Calculated properties

Crystal & Case & Theory & Remark & Result \\
\hline
4H-SiC(000-1) with one H on each top C atom, after adsorbing 3.1 HCl per nm² & surface area of 0.98 nm² per cell & r2SCAN+rVV10 & a rebuilt layer, which a real surface needn't reach; on the hexagonally stacked one of this polytype's two terraces & mean Bader charge before modification of surface C bonded to 1 H of the added atoms -2.42 e; Q$_{Bader}$ (mean, after modification) of surface C bonded to 1 added H -1.70 e; mean C–Si back-bond length before modification, for back bonds that stay intact, surface C bonded to 1 of the added H 1.877 angstrom; d$_{bb}$(C–Si), mean over intact back bonds, after modification, surface C bonded to 1 added H 1.865 angstrom \\
initially bare (100)-oriented MgO after a surface uptake of 2.8 × 10¹⁴ HBr/cm² & surface area of 1.41 nm² per cell & r2SCAN+rVV10 & a rebuilt layer, which a real surface needn't reach & initial mean Bader charge on lifted surface Mg with 3 bonds to added Br 1.74 e; Bader charge after modification (mean), lifted surface Mg bonded to 3 added Br 1.69 e \\